Simulation summary

r2SCAN+rVV10 shifted to the HSE06 gap run on Ba8RhP3Cl4 (space group No. 166) finished: static refractive index n(0) = 2.53, high-frequency dielectric constant ε_∞ = 6.38, refractive index at a wavelength of 589 nm = 3.54, static electronic birefringence = 0.082, birefringence Δn at 589 nm = 0.295, direct absorption edge (α = 1 μm⁻¹) = 2.02 eV